First-principles data

[r2SCAN on r2SCAN+rVV10 geometries] bare Ru(0001), surface Ru atom (bonded to 9 Ru, and to N of the adsorbate; 0.1 Å above the adsorbate-free surface's top heavy atom; one of 3 alike) beside intact adsorbed NO, coverage 0.99 per nm²: Bader charge of Ru (ground state) = 0.15 e, Bader charge of Ru (with the core hole, counting its charge) = -0.15 e